Simulation summary

WRu2Ir (Cmcm, no. 63) was studied in MACE-MPA-0 (machine-learned potential), where its shear modulus (VRH average) equals 201.7 GPa, its VRH Young's modulus equals 515.6 GPa, its Voigt-Reuss-Hill Poisson ratio ν_VRH equals 0.278, its longitudinal wave velocity of the polycrystalline aggregate equals 6.309 km s⁻¹, its vt (polycrystal) equals 3.500 km s⁻¹ and its Debye temperature from elastic constants equals 475.2 K.

Ga2O3 (R-3, no. 148) was studied in HSE06, where its calculated energy band gap equals 4.61 eV. In experiments on Ga2O3 (β, C2/m), the band gap is 4.8 eV (298 K).

Within PBEsol, Al3BSb2As2 (Amm2) is found to have a shear modulus (VRH average) of 36.15 GPa, a VRH Young's modulus of 92.02 GPa, an ω_max(Γ) of the simulation cell of 537.6 cm-1, a formation energy referenced to the Amm2 phases of Al3BSb4 and Al3BAs4 of 38.97 meV per atom, a Voigt-Reuss-Hill Poisson ratio ν_VRH of 0.273 and a Vickers hardness (empirical model) of 5.459 GPa.

Within r²SCAN, BaGeS2 (Pm) is found to have a lowest Γ-point phonon frequency excluding acoustic modes (imaginary reported as negative) of 87.65 cm-1.

Within QSGW, Rb2AuH5 (I4mm, no. 107) is found to have a calculated Eg^dir of 4.375 eV.

WOCl4 (I4, no. 79) (+0.5% biaxial strain parallel to (001)) was studied in HSE06, where its calculated energy band gap equals 2.57 eV.

TiNb3B4 (Cm) was studied in HSE06, where its bulk modulus B0 equals 272 GPa.

Mg3HgSSe3 (Amm2, no. 38) was studied in PBEsol, where its average electron effective mass equals 0.14 m_e.

Within PET-OMat-S (machine-learned potential), NiRu3Cu8 (P-3m1, no. 164) (with the lattice vectors of Co3NiCu8) (remark: without LO-TO splitting) is found to have a highest phonon wavenumber at q = 0 (without LO–TO splitting) of 302 cm-1.

Within r2SCAN+SOC, Li2TlAsI6 (R-3, no. 148) (-1% uniaxial strain parallel to [0001]) is found to have a calculated Eg^dir of 1.738 eV.

Ca2CdNSb (P4/mmm, no. 123) was studied in PET-MAD-S 1.6 (machine-learned potential), where its elastic stiffness c44 equals 50.98 GPa, its Voigt-Reuss-Hill Poisson ratio ν_VRH equals 0.222, its longitudinal wave velocity of the polycrystalline aggregate equals 4.916 km s⁻¹, its vt (polycrystal) equals 2.939 km s⁻¹ and its Debye temperature from elastic constants equals 348.5 K.

Within PBEsol, BaIrF6 (R-3m, no. 166) is found to have a lowest Γ-point phonon frequency excluding acoustic modes (imaginary reported as negative) of -25.45 cm-1.